Within r2SCAN, Pd$_4$Y$_5$La$_3$ (space group P4/mmm) is found to have a density of 6.83 g cm⁻³, an energy above the convex hull of competing phases of 41 meV per atom, an E$_{coh}$ of 4.64 eV atom⁻¹ and a density of states at the Fermi level of 0.71 per eV per atom. CrCs$_2$H$_5$ (space group P4/mmm) was studied in r2SCAN, where its density equals 3.21 g cm⁻³, its energy above the convex hull of competing phases equals 10 meV per atom and its E$_{coh}$ equals 2.29 eV atom⁻¹. Within HSEsol, Be$_3$Zn$_4$MgTe$_8$ (space group P-4) is found to have a density of 5.30 g cm⁻³ and an energy above the convex hull of competing phases of 26 meV per atom. Within r²SCAN+rVV10, ZnB4N4 (space group P-3m1) is found to have a density of 3.09 g cm⁻³, an energy above the convex hull of competing phases of 37 meV per atom, an E$_{coh}$ of 6.33 eV atom⁻¹ and a density of states at the Fermi level of 0.04 per eV per atom. Within r2SCAN, Al$_4$Si (space group R-3m) is found to have a density of 2.92 g cm⁻³, an energy above the convex hull of competing phases of 127 meV per atom, an E$_{coh}$ of 3.68 eV atom⁻¹ and a density of states at the Fermi level of 0.37 per eV per atom. ReCuO$_4$ (space group I-4) was studied in r²SCAN+U, where its density equals 3.85 g cm⁻³ and its energy above the convex hull of competing phases equals 34 meV per atom. In experiments on ReCuO4 (phase not stated), the density is 5.7 g/cm³. Within r2SCAN, NbMg$_6$O$_8$ (space group Cmmm) is found to have a density of 4.00 g cm⁻³, an energy above the convex hull of competing phases of 109 meV per atom and an E$_{coh}$ of 5.47 eV atom⁻¹. Within r2SCAN, RuBe$_6$O$_8$ (space group P-42m) is found to have a density of 3.84 g cm⁻³, an energy above the convex hull of competing phases of 211 meV per atom and an E$_{coh}$ of 5.86 eV atom⁻¹. Al$_2$Ga$_2$Au$_3$CuTe$_8$ (space group P-4) was studied in r2SCAN, where its density equals 6.61 g cm⁻³, its energy above the convex hull of competing phases equals 31 meV per atom and its E$_{coh}$ equals 3.14 eV atom⁻¹. BeCrO4 (space group I-4) was studied in r²SCAN+U, where its density equals 2.33 g cm⁻³ and its energy above the convex hull of competing phases equals 20 meV per atom. Hf4NbTe2 (space group I4/mmm) was studied in r²SCAN+rVV10, where its density equals 10.69 g cm⁻³, its energy above the convex hull of competing phases equals 30 meV per atom, its E$_{coh}$ equals 5.99 eV atom⁻¹ and its density of states at the Fermi level equals 0.56 per eV per atom. Within r2SCAN, Au2In3 (space group P63/mmc) is found to have a density of 10.59 g cm⁻³, an energy above the convex hull of competing phases of 2 meV per atom, an E$_{coh}$ of 3.11 eV atom⁻¹ and a density of states at the Fermi level of 0.36 per eV per atom. Within r²SCAN+rVV10, BeSrI$_4$ (space group I4$_1$/amd) is found to have a density of 4.28 g cm⁻³, an energy above the convex hull of competing phases of 52 meV per atom and an E$_{coh}$ of 3.17 eV atom⁻¹. Within r²SCAN+rVV10, Be$_5$GeAs$_2$Se$_4$ (space group P-4m2) is found to have a density of 4.50 g cm⁻³, an energy above the convex hull of competing phases of 15 meV per atom and an E$_{coh}$ of 4.06 eV atom⁻¹. WMo2Tc3Al (space group P4/mmm) was studied in r2SCAN, where its density equals 11.11 g cm⁻³, its energy above the convex hull of competing phases equals 27 meV per atom, its E$_{coh}$ equals 6.13 eV atom⁻¹ and its density of states at the Fermi level equals 0.44 per eV per atom. Within r²SCAN+D4, AlSe2O5F (space group P2/c) is found to have a density of 3.81 g cm⁻³ and an energy above the convex hull of competing phases of 20 meV per atom.